DFT results

orthorhombic ZnSiO₃ [#72], Bi_Si defect, substitution level 1/8 by hybrid DFT (HSE06) => average distance from the dopant site to its 4 nearest neighbors 2.065 angstrom, lattice volume change on a per-atom basis 1.294 %
fergusonite LaNbO₄, As_Nb defect, substitution level 1/4 by hybrid DFT (HSE06) => average distance from the dopant site to its 4 nearest neighbors 1.701 angstrom
La3BiO6 [R-3], P substituting for O (site 2 of 2), 1 in 24 by hybrid DFT (HSE06) => average distance from the dopant site to its 4 nearest neighbors 2.950 angstrom, lattice volume change on a per-atom basis 1.327 %
monoclinic LaRhSb₂ [#12], Pd_Rh defect, substitution level 1/8 by DFT (r2SCAN) => average distance from the dopant site to its 4 nearest neighbors 2.655 angstrom
AcOH [R-3m], N substituting for O, 1 in 8 by DFT (r2SCAN) (remark: doubtful: the run may have ended in a false, metastable or unconverged electronic or spin state) => average distance from the dopant site to its 4 nearest neighbors 2.535 angstrom
cubic CuBC₄N₄ [#215], Au_B defect, substitution level 1/4 by DFT (r2SCAN) => average distance from the dopant site to its 4 nearest neighbors 1.991 angstrom, lattice volume change on a per-atom basis 2.021 %
orthorhombic AgCu₂PS₄ [#31], Pt_Cu defect, substitution level 1/8 by DFT (r2SCAN) (remark: doubtful: a label or description may not fit the structure that was computed) => average distance from the dopant site to its 4 nearest neighbors 2.471 angstrom
triclinic HgZnTe₂ [#1], Bi_Zn defect (site 1 of 3), substitution level 1/6 by DFT (r2SCAN) => average distance from the dopant site to its 4 nearest neighbors 3.056 angstrom, lattice volume change on a per-atom basis 2.146 %
cubic In₃Te₄ [#215], Bi_In defect, substitution level 1/12 by DFT (r2SCAN) => average distance from the dopant site to its 4 nearest neighbors 3.113 angstrom, lattice volume change on a per-atom basis -1.479 %
tetragonal La₂MoO₆ [#142], Na_Mo defect, substitution level 1/4 by DFT (r2SCAN) => average distance from the dopant site to its 4 nearest neighbors 2.295 angstrom, lattice volume change on a per-atom basis 0.130 %